1. non-crystalline SiO₂ with 4.1 surface OH groups per square nanometer, H2O adsorbed on a full inhibitor layer of trimethoxy(propyl)silane (bound by Si(nPr)(OMe)3 + H* → SiC5H13O2* + CH4O; 2.8 per nm²), 1.45 nm² surface unit cell: HSE06-D3(BJ)//r2SCAN+rVV10 (remark: r2SCAN+rVV10 missed its lab check on layers' densities and losses; one patch of a glass that a learned potential made; the slab has a lower form) molecular ΔE_ads (negative for binding) -0.38 eV
2. non-crystalline Al₂O₃ with 7.2 surface OH groups per square nanometer, MoO2Cl2 adsorbed on a full inhibitor layer of chlorotrimethylsilane (bound by SiMe3Cl + H* → SiC3H9* + HCl; 2.7 per nm²), less one molecule per cell,, 1.11 nm² surface unit cell: HSE06-D3(BJ)//r2SCAN+rVV10 (remark: not checked against measurements; one patch of a glass that a learned potential made; the slab has a lower form) molecular ΔE_ads (negative for binding) -1.21 eV
3. amorphous Si₃N₄ film surface with NH₂ and NH site densities of 4.3 and 4.3 nm⁻², respectively, (cyclopentadienyl)trimethoxohafnium adsorbed, 1.16 nm² surface unit cell: optB88-vdW//r2SCAN+rVV10 (remark: not checked against measurements; one patch of a glass that a learned potential made; the slab has a lower form) molecular ΔE_ads (negative for binding) -1.31 eV
4. bare (100) face of TiN, dicarbonyl(methylcyclopentadienyl)(nitrosyl)molybdenum adsorbed on a full inhibitor layer of acetic acid (bound by AcOH → C2H3O2* + ½ H2; 5.6 per nm²), 1.78 nm² surface unit cell: r2SCAN+rVV10 (remark: not checked against measurements) molecular ΔE_ads (negative for binding) -0.51 eV
5. bare Ru(0001), bis(ethylcyclopentadienyl)ruthenium adsorbed on a full inhibitor layer of benzenethiol (bound by PhSH → C6H5* + S* + ½ H2; 1.9 per nm²), less one molecule per cell,, 1.57 nm² cell: optB88-vdW//r2SCAN+rVV10 (remark: not checked against measurements; the inhibitors move aside, over an unknown barrier) molecular ΔE_ads (negative for binding) -1.52 eV
6. bare Cu(111), HfCl4 adsorbed on a full inhibitor layer of 3-hexyne (bound by hexyne → C6H9* + ½ H2; 2.7 per nm²), 1.48 nm² cell: optB88-vdW//r2SCAN+rVV10 (remark: not checked against measurements; the inhibitors move aside, over an unknown barrier) molecular ΔE_ads (negative for binding) -0.90 eV
7. non-crystalline Ta₂O₅ with 4.7 surface OH groups per square nanometer, H2O adsorbed on a full inhibitor layer of butylphosphonic acid (bound by BuPO3H2 + OH* → PC4H10O3* + H2O; 4.7 per nm²), 1.27 nm² surface unit cell: r2SCAN+rVV10 (remark: this method missed its lab check on layers' densities and losses; one patch of a glass that a learned potential made; the reference surface relaxed to a lower form; the slab has a lower form) molecular ΔE_ads (negative for binding) -0.64 eV
8. bare (110) face of tungsten, Mo(C6H6)2 adsorbed on a full inhibitor layer of aniline (bound by aniline → C6H6N* + ½ H2; 2.0 per nm²), 1.48 nm² surface unit cell: r2SCAN+rVV10 (remark: not checked against measurements; a structure isn't fully relaxed) molecular ΔE_ads (negative for binding) -0.92 eV
9. non-crystalline TiO₂ with 4.1 surface OH groups per square nanometer, H2O adsorbed on a full inhibitor layer of (dimethylamino)trimethylsilane (bound by SiMe3(NMe2) + H* → SiC3H9* + C2H7N; 3.4 per nm²), 1.46 nm² surface unit cell: r2SCAN+rVV10 (remark: this method missed its lab check on layers' densities and losses; one patch of a glass that a learned potential made) molecular ΔE_ads (negative for binding) -0.47 eV
10. bare (111) face of platinum, acetylacetone (enol) adsorbed, 1.07 nm² surface unit cell: optB88-vdW//r2SCAN+rVV10 (remark: not checked against measurements; its electronic state is in doubt) molecular ΔE_ads (negative for binding) -1.13 eV
11. non-crystalline HfO₂ with 6.7 surface OH groups per square nanometer, (cyclopentadienyl)tris(dimethylamido)hafnium adsorbed on a full inhibitor layer of 1,3-dimethylimidazol-2-ylidene (bound by IMe + H* → C5H9N2*; 0.8 per nm²), 1.19 nm² surface unit cell: HSE06-D3(BJ)//r2SCAN+rVV10 (remark: not checked against measurements; it binds more strongly between the inhibitors; one patch of a glass that a learned potential made) molecular ΔE_ads (negative for binding) -1.40 eV
12. bare (110) face of molybdenum, tetrakis(dimethylamido)hafnium adsorbed on a full inhibitor layer of ethanol (bound by EtOH → C2H5O* + ½ H2; 5.9 per nm²), 1.54 nm² surface unit cell: rev-vdW-DF2//r2SCAN+rVV10 (remark: not checked against measurements) molecular ΔE_ads (negative for binding) -0.56 eV